compound & case & theory & remark & ΔE$_{IS}$ vs. DB⁰ + H$_2$O(g) [eV] & final-state energy relative to the isolated neutral dangling bond and gas-phase H$_2$O [eV] \\
\hline
near-interface Ge dangling bond with two Si and one Ge back-bonds at SiO$_2$ on strain-relaxed Si$_{0.5}$Ge$_{0.5}$(001) & 1.4 Å into the Si0.5Ge0.5 from interface 1, total charge 0, reaction: Ge• + H2O → Ge-OH + H & r2SCAN & one path at one site in one model; the released atom ends up bonded, not free; not checked against measurements & -0.03 & 0.70 \\